formula, symmetry, system, functional, remark, result
monoclinic niobium platinum boride (Nb₆PtB₇), "C2/c, no. 15", far pair, DFT-r2SCAN, -, density of states within about 0.4 eV of the Fermi level 0.332 states/eV per atom; interaction energy of the pair (negative for attraction) 0.024 eV
trigonal Nb₂W₂CN₃, "P3m1, no. 156", "Bi atom occupying a W lattice site (site 1 of 4), 8.33% Bi", DFT-r2SCAN, -, density of states within about 0.4 eV of the Fermi level 0.265 states/eV per atom
hexagonal titanium iron silicide (TiFeSi), "P-62m, no. 189", -, DFT-PBEsol, "doubtful: the average over energy may be far from the value at the Fermi level itself, and can even change the other way", density of states within about 0.4 eV of the Fermi level 0.661 states/eV per atom; spin polarisation near the Fermi level 33.12 %
tetragonal manganese nickel nitride (MnNiN₂), "I-42d, no. 122", "Cu atom occupying a Ni lattice site, 1 in 8", HSE12, -, density of states within about 0.4 eV of the Fermi level 0.411 states/eV per atom
trigonal hafnium vanadium aluminum carbide (HfV₃Al₂C₂), "P3m1, no. 156", -, HISS, -, density of states within about 0.4 eV of the Fermi level 0.363 states/eV per atom
tetragonal rubidium palladium fluoride (Rb₂PdF₅), "P4/mmm, no. 123", "Br atom occupying a F lattice site (6-fold site), 1 in 20", DFT-PBEsol, -, density of states within about 0.4 eV of the Fermi level 0.069 states/eV per atom
tetragonal Sr-Ca-Mg compound Sr₁₄CaMg, "P4/mmm, no. 123", -, OFR2, -, density of states within about 0.4 eV of the Fermi level 1.288 states/eV per atom
tetragonal yttrium titanium niobium silicide (Y₂TiNbSi₂), "P-4m2, no. 115", "neutral Ti antisite on the Nb site, 24-atom cell", DFT-r2SCAN, doubtful, density of states within about 0.4 eV of the Fermi level 0.674 states/eV per atom
tetragonal Sr-Cu-Ga-Sn compound Sr₂Cu₄Ga₃Sn, "P-4m2, no. 115", -, DFT-PBEsol, -, density of states within about 0.4 eV of the Fermi level 0.448 states/eV per atom
Sc5SnBi4, I4/m, -, DFT (LDA), -, density of states within about 0.4 eV of the Fermi level 0.371 states/eV per atom
TaMnPt2, P4/mmm, "neutral Pt-on-Ta antisite, 32-atom cell", EV93, -, density of states within about 0.4 eV of the Fermi level 0.449 states/eV per atom; spin polarisation near the Fermi level -50.90 %; net spin moment of the cell 20.22 μB; largest spin moment on one atom 3.216 μB
hexagonal calcium nickel copper boride (CaNi₃CuB), "P6/mmm, no. 191", "Au atom occupying a Cu lattice site, 1 in 6", DFT-HSE06, -, density of states within about 0.4 eV of the Fermi level 0.238 states/eV per atom
NbPt, P4/mmm, "neutral O interstitial, 32-atom cell", DFT-HSE06, -, density of states within about 0.4 eV of the Fermi level 0.456 states/eV per atom
monoclinic ordered Zr₀.₅Ti₀.₅Si₀.₅Ge₀.₅, "Pm, no. 6", "neutral Zr antisite on the Ti site (7-fold site), 32-atom cell", DFT-PBEsol, "doubtful: the average over energy may be far from the value at the Fermi level itself, and can even change the other way", density of states within about 0.4 eV of the Fermi level 0.406 states/eV per atom
Co2HfSi2, I4/mmm, "Al substituting for Si, 1 in 10", OFR2, -, density of states within about 0.4 eV of the Fermi level 0.528 states/eV per atom
Zr4SnS8, R-3m, "Bi substituting for Zr (site 1 of 2), 1 in 8", rev-vdW-DF2, -, density of states within about 0.4 eV of the Fermi level 0.373 states/eV per atom